According to LDA, ZrCr3Al2C2 in No. 156 has a near-Fermi-level density of states (DOS, window half-width ≈ 0.2 eV) of 0.644 states/eV per atom.
At the MS0 level, Ba2CoAgN in No. 123 shows a near-Fermi-level density of states (DOS, window half-width ≈ 0.2 eV) of 0.447 states/eV per atom.
At the HISS level, CoNi4 in I4/m (+4.5% shear strain between [110] and [001]) shows a near-Fermi-level density of states (DOS, window half-width ≈ 0.2 eV) of 0.251 states/eV per atom, a spin polarization P close to the Fermi level of -21.58 % and a largest single-site spin moment (m_max) of 2.232 Bohr magnetons.
At the optPBE-vdW level, Ni2W2Si3Ge in No. 99 shows a near-Fermi-level density of states (DOS, window half-width ≈ 0.2 eV) of 0.786 states/eV per atom.
At the HSE06 level, Hf3Al5 in No. 47 (using the Hf3Ga5 cell parameters) shows a near-Fermi-level density of states (DOS, window half-width ≈ 0.2 eV) of 0.338 states/eV per atom.
At the HSE06 level, Zr2B3 in No. 63 shows a near-Fermi-level density of states (DOS, window half-width ≈ 0.2 eV) of 0.266 states/eV per atom.
According to LDA, Ta2Os in No. 164 has a near-Fermi-level density of states (DOS, window half-width ≈ 0.2 eV) of 0.638 states/eV per atom and an average Fermi velocity of 5.324 10⁵ m/s.
At the LDA level, Ni2AgCu5 in No. 25 (-3% strain along the [100] axis, no transverse cell relaxation) shows a near-Fermi-level density of states (DOS, window half-width ≈ 0.2 eV) of 0.486 states/eV per atom.